La2Ag4AlGa (R-3m) was studied in LDA, where its energy of formation equals -0.28 eV per atom.
Within HSE06, MnSbO3 (C2/c) (spins alternating (100) planes) is found to have a calculated smallest direct gap of 2.459 eV and a largest spin moment on one atom of 3.741 μB.
Bi6S2Se3Te4 (Cm) was studied in PBE+D3, where its volume equals 31.1 Å³ per atom.
TaRuCo2 (P4/mmm) was studied in GGA-PBE, where its volume equals 13.0 Å³ per atom.
K3CrF7 (P4/mbm) (-1.5% uniaxial strain along [100]) was studied in SevenNet-l3i5 (machine-learned potential), where its volume equals 16.6 Å³ per atom.
TaSbSe5 (I4mm) was studied in GGA-PBE (remark: doubtful: it includes the strain energy of another functional's geometry), where its energy of formation equals 0.06 eV per atom.
Within HSE06@PBE, Al6PAs3Sb2 (Cm) (at 4 GPa) is found to have a calculated smallest direct gap of 1.632 eV.
Within PET-MAD-S 1.6 (machine-learned potential), GaAlSb2 (R3m) (+2% biaxial strain in the (0001) plane) is found to have an energy relative to the unstrained cell of 7.812 meV/atom and a mean in-plane stress, positive in tension of 2.074 GPa.
Within GGA-PBE, InAl3P2As2 (Pmm2) (+1.6% uniaxial strain along [100]) is found to have a volume of 23.6 Å³ per atom.
Within PET-MAD-S 1.6 (machine-learned potential), Y2Sc5AlN8 (P4/mmm) is found to have a lowest optical phonon at the zone centre (negative if imaginary) of -256.5 cm⁻¹.
GeC3O8 (C2) (+2% uniaxial strain along [100]) was studied in r²SCAN, where its hole mass (harmonic mean over directions) equals 2.041 m_e, its energy relative to the unstrained cell equals 1.347 meV/atom and its uniaxial stress, positive in tension equals 2.818 GPa.
Within GGA-PBEsol, NbP (niobium monophosphide) (Fm-3m) is found to have a density of states within about 0.2 eV of the Fermi level of 0.719 states/eV per atom, a mean Fermi velocity of 6.885 10⁵ m/s, a shear modulus (Hill average) of 82.97 GPa, a Young's modulus (Hill average) of 216.6 GPa, an elastic constant C11 of 441.8 GPa and an elastic constant C12 of 56.98 GPa.